We ran PBEsol on Na3MnH6 (space group No. 148) and found that its volume is 11 Å³ per atom. We ran rVV10 on TaPt2SSe5 (space group No. 156) and found that its lowest optical phonon at the zone centre (negative if imaginary) is 20.73 cm⁻¹. When HfTi2Rh3Ni2B (space group No. 38) is calculated with MACE-MPA-0 (machine-learned potential), the transverse speed of sound in a polycrystal is 2.680 km/s and the elastic Debye temperature is 376.4 K. We ran PBEsol on ScMoB2 (space group No. 38) and found that its resistivity at 300 K is 15 μΩ cm.